{"formula": "Ti₂K₂Cs₄O₇", "sg": "P2₁/c", "case": "temperature: 300", "xc": "Boltzmann equation in PET-MAD, on a structure that the potential relaxed and DFT didn't", "ratio of coherences' conductivity κC to total lattice thermal conductivity at 300 K (Boltzmann equation, machine-learned force field) [%]": 44.10, "four-phonon scattering fraction for heat-carrying phonons at 300 K (BTE, MLIP) [%]": 18.7, "phonon mean free path at which the normalized cumulative κL reaches 0.5 (BTE with an MLFF, T = 300 K) [nm]": 6.1, "aa component of the lattice thermal conductivity tensor at 300 K (phonon Boltzmann equation, ML interatomic potential) [W/(m K)]": 0.57, "b-axis lattice thermal conductivity at 300 K (machine-learned interatomic potential, phonon BTE) [W/(m K)]": 0.58, "lattice contribution to the c-axis thermal conductivity at 300 K from Boltzmann transport theory with a machine learning potential (MLP) [W/(m K)]": 0.47}
{"formula": "silicon phosphide (SiP)", "sg": "P4₂/m", "case": "temperature: 300, carriers: holes, doping: 19", "xc": "AMSET in r2SCAN", "hole mobility at 300 K (AMSET) [cm² V⁻¹ s⁻¹]": 438, "AMSET-predicted Seebeck coefficient α at nh = 10¹⁹ cm⁻³ and T = 300 K [μV/K]": 226, "AMSET power factor S²σ at optimal hole doping at 300 K [μW/(cm K²)]": 14.9}
{"formula": "MgTi2N3", "sg": "C2/m", "xc": "r2SCAN meta-GGA", "total magnetic moment per atom [μB/atom]": 0.00}
{"formula": "InCu₃", "sg": "P6₃/mmc", "xc": "r2SCAN, Reuss's bound at 300 K", "bulk modulus in the Reuss approximation at T = 300 K from the r2SCAN meta-GGA [GPa]": 112.8}
{"formula": "AlB2-type yttrium diboride", "sg": "P6/mmm", "xc": "r2SCAN meta-GGA", "total magnetic moment per atom [μB/atom]": 0.00}
{"formula": "Cs₂GeCl₄", "sg": "Cmcm", "xc": "r2SCAN+rVV10", "theoretical band-gap energy [eV]": 2.28}
{"formula": "ZrMgN₂", "sg": "I4₁/amd", "case": "(001) face", "xc": "r2SCAN meta-GGA", "surface energy σ [J/m^2]": 1.30}
{"formula": "zinc germanium arsenide (ZnGeAs₂)", "sg": "Pna2₁", "xc": "r2SCAN meta-GGA", "maximum directional lattice thermal conductivity at 300 K from the Boltzmann transport equation with r2SCAN [W/(m K)]": 16.94}